Within HSE06, LuScSe2 (space group P4/mmm) is found to have a density of states within about 0.2 eV of the Fermi level of 0.465 states/eV per atom, a mean Fermi velocity of 7.881 10⁵ m/s, a shear modulus (Hill average) of 34.53 GPa, a Young's modulus (Hill average) of 91.77 GPa, an elastic constant C11 of 134.8 GPa and an elastic constant C12 of 106.5 GPa.

Within HSE06, YRuGa5 (space group P4/mmm) is found to have a computed band gap of 0.00 eV.

KBiF4 (space group P4/mmm) was studied in SCAN, where its energy of formation equals -2.71 eV per atom.

Within r²SCAN, K3Au3H4F2 (space group Cm) is found to have a transverse speed of sound in a polycrystal of 0.788 km/s and an elastic Debye temperature of 95.76 K.

Within PBEsol, MgGeS2 (space group R-3m) (remark: without LO-TO splitting) is found to have a top optical phonon of 271 cm⁻¹.

Within PET-MAD-S 1.6 (machine-learned potential), stannite Ag2CdGeSe4 is found to have a volume of 26.4 Å³ per atom.

Within optPBE-vdW, La3AuGa2 (space group P4/mmm) is found to have an energy of formation of -0.67 eV per atom.

Within PBEsol, Re6AlGe (space group Pm-3) (remark: without LO-TO splitting) is found to have a top optical phonon of 345 cm⁻¹.

Within LDA, Ta2CuAl (space group I4/mmm) is found to have a volume of 15.0 Å³ per atom.

Within r²SCAN, LaTi2SnC (space group P4/mmm) is found to have a net moment of 0.52 μB per atom.

CaCd2ZnTe4 (space group R3m) was studied in PBEsol, where its hole mass (harmonic mean over directions) equals 0.378 m_e.

Ti4C5 (space group I4/m) (on the lattice of Ti4N5) was studied in PBEsol, where its lowest optical phonon at the zone centre (negative if imaginary) equals 212.9 cm⁻¹.

Pb3CdSe3Te (space group R3m) was studied in MACE-MPA-0 (machine-learned potential), where its volume equals 29.6 Å³ per atom.

CaB2S4 (space group Cccm) was studied in HSE06, where its computed smallest direct gap equals 3.324 eV.

Within r²SCAN, Zr3Ge (space group Pm-3m) is found to have a volume of 20.4 Å³ per atom.

Within TASK, LiMgAgTe2 (space group I-4m2) is found to have a mean electron mass of 0.22 electron masses.